monoclinic Sn5SiGe4 [Cm, No. 8] was studied in SevenNet-0 (machine-learned potential), where its bulk elastic modulus equals 44 GPa.